Crystal	Symmetry	Theory	Result
Pd	-	SCAN	density of electronic states g(E) within roughly 0.2 eV on either side of the Fermi level 2.037 states/eV per atom; average electron speed at the Fermi level 2.944 10⁵ m/s
GePb4C	P3m1	r2SCAN meta-GGA	density of electronic states g(E) within roughly 0.2 eV on either side of the Fermi level 0.399 states/eV per atom